one extra H2O molecule (intact or dissociated into two OH groups) in a-InGaZnO4 (cooling rate 3 K/ps), at a site beside a void where it rests at charge 0 as two hydroxyls, with O bonded to In at 2.18 Å, In at 2.31 Å, Zn at 2.38 Å, and O bonded to Zn at 2.05 Å, In at 2.12 Å, In at 2.38 Å | HSE06 (relaxed in HSE06) (remark: a learned potential made the glass; not checked against measurements, and a related check on crystals missed; one site in one model) | energy of two hydroxyls relative to the intact molecule: -0.19 eV